DFT results

crystal & space group & case & functional & remark & surface energy per unit area [J m-2] \\
\hline
Pd2AuSn4(10-11) & R-3m, no. 166 & 3.7 Å film & optPBE-vdW & doubtful: it includes the strain energy of another functional's geometry & 0.7 \\
LiNbOsSn & F-43m & (110) surface, 13.4 Å film & HISS & doubtful: it includes the strain energy of another functional's geometry & 2.4 \\